Y-doped tetragonal (P42/nmc) Hf₀.₅Zr₀.₅O₂ with Y on 6.25% of cation sites and compensating vacancies on 1.56% of O sites (ε_xx = ε_yy = -3% referred to the polar phase's (001) plane, this phase's own lowest-energy orientation, one SQS realization, Hf₁₅Zr₁₅Y₂O₆₃) was studied in r2SCAN+rVV10, where its ECN(Y) equals 7.6, its mean bond length around Y equals 2.288 Å, its ECN(Hf) equals 6.6, its mean bond length around Hf equals 2.123 Å, its ECN(Zr) equals 6.8 and its mean bond length around Zr equals 2.143 Å.